Simulation summary

| Compound | System | Theory | Remark | Result |
|---|---|---|---|---|
| 4H polytype of SiC (P6₃mc) with vanadium substituted for 2.78% of its carbon atoms (1.3×10²¹ dopants per cm³) | periodic array of neutral dopants, site beside 4 Si (hexagonal), at the undoped r2SCAN lattice, site symmetry m | r2SCAN | not checked against measurements; another form is close in energy, and other methods may prefer it | mean nearest-neighbor distance of V 2.325 Å; shortest nearest-neighbor distance of V 2.130 Å; longest nearest-neighbor distance of V 2.776 Å; displacement of V from the lattice site 1.21 Å; magnetic moment per dopant 1 μB; mean nearest-neighbor distance of the replaced atom in the undoped host 1.886 Å |
| diamond-structure Si (Fd-3m) in which V replaces 1.56% of the atoms (N_V = 7.7×10²⁰ cm⁻³) | periodic array of neutral dopants, at the undoped r2SCAN lattice, site symmetry -43m | r2SCAN | not checked against measurements | mean nearest-neighbor distance of V 2.448 Å; displacement of V from the lattice site 0.00 Å; magnetic moment per dopant 2.54 μB; mean nearest-neighbor distance of the replaced atom in the undoped host 2.357 Å |